DFT results

We ran harmonic transition-state theory on RPBE//rev-vdW-DF2 on the reaction Ru(EtCp)(dmpd)* → Ru(CH3C(CH)CHC(CH2)CH3)(EtCp)* + H* on Ru(0001) (dmpd: 2,4-dimethylpentadienyl) (remark: an adsorbed state has a lower form, perhaps behind a barrier; the reactant is unbound in this method, so this means little) and found that its decadic logarithm of the forward rate coefficient in s⁻¹ at 200 °C is 3.4, its decadic logarithm of the forward rate coefficient in s⁻¹ at 300 °C is 5.1 and its decadic logarithm of the forward rate coefficient in s⁻¹ at 400 °C is 6.3.
When the reaction SiHCH3* → SiCH3* + H* on Ni/Si-terminated NiSi(111) is calculated with harmonic transition-state theory on optB88-vdW//rev-vdW-DF2 (remark: the same calculation in rev-vdW-DF2 missed its lab check on barriers; the surface itself rearranges; the saddle is mainly another motion than the bond's breaking), the decadic logarithm of the forward rate coefficient in s⁻¹ at 200 °C is 8.2, the decadic logarithm of the forward rate coefficient in s⁻¹ at 300 °C is 9.1, the decadic logarithm of the forward rate coefficient in s⁻¹ at 400 °C is 9.6 and the common logarithm of the rate constant of the back reaction in s⁻¹ per site, at 300 °C and unit coverages is 2.0.
We ran harmonic transition-state theory on r2SCAN+rVV10//rev-vdW-DF2 on the reaction Ti(C6H6)2* → Ti(cyclo[CCHCHCHCHCH])(C6H6)* + H* on Si-terminated C54-TiSi2(111) (remark: the same calculation in rev-vdW-DF2 missed its lab check on barriers) and found that its decadic logarithm of the forward rate coefficient in s⁻¹ at 200 °C is 7.5, its decadic logarithm of the forward rate coefficient in s⁻¹ at 300 °C is 8.3, its decadic logarithm of the forward rate coefficient in s⁻¹ at 400 °C is 9.0, its common logarithm of the rate constant of the back reaction in s⁻¹ per site, at 300 °C and unit coverages is 3.4 and its base-10 logarithm of the reactive sticking coefficient at 300 °C is -0.1.
We ran harmonic transition-state theory on rev-vdW-DF2 on cyclo[CCCH2CH2CCCH2CH]_ad + O_ad → cyclo[CCCH2CHCCCHCH2]_ad + OH_ad on the (211) surface of Rh (remark: this method missed its lab check on barriers) and found that its 200 °C forward rate constant per site at unit coverages, log10(k/s⁻¹) is 0.0, its 300 °C forward rate constant per site at unit coverages, log10(k/s⁻¹) is 2.3, its 400 °C forward rate constant per site at unit coverages, log10(k/s⁻¹) is 3.9 and its common logarithm of the rate constant of the back reaction in s⁻¹ per site, at 300 °C and unit coverages is 0.3.